A15 Nb3Au, +0.75% uniaxial strain along [001] | r²SCAN | density 11.10 g/cm³ | mean distance to the nearest neighbour 2.681 Å | shortest distance from Au to its first shell of neighbours 2.911 Å | longest distance from Au to its first shell of neighbours 2.929 Å | mean transverse strain -0.183 %
ZrScAg8 (space group C2/m) | PET-MAD-S 1.6 (machine-learned potential) | shear modulus (Hill average) 29.74 GPa | Young's modulus (Hill average) 80.55 GPa | Poisson's ratio (Hill average) 0.354 | longitudinal speed of sound in a polycrystal 3.805 km/s | transverse speed of sound in a polycrystal 1.808 km/s | elastic Debye temperature 230.1 K
Zr2IrCo (space group R-3m), +2.25% shear strain between [110] and [001] | GGA-PBEsol | mean distance to the nearest neighbour 2.757 Å | shortest distance from Co to its first shell of neighbours 2.754 Å | longest distance from Co to its first shell of neighbours 2.819 Å
1T-SiTe2 | r2SCAN+D3(BJ) | lattice constant a 3.779 Å | lattice constant c 6.736 Å | density 5.647 g/cm³ | mean distance to the nearest neighbour 2.709 Å | shortest distance from Si to its first shell of neighbours 2.709 Å | longest distance from Si to its first shell of neighbours 2.709 Å [lab value: SiTe2 (phase not stated): density = 4.39 g/cm³]